DFT results

Calculations on Fe3Ge5Se2Te6 (space group Cm) with DFT (PBEsol) yield a heat of formation of 0.03 eV atom⁻¹.
With DFT (PBEsol), we obtain for Ba2UCrO6 (space group Fm-3m) a heat of formation of -2.97 eV atom⁻¹.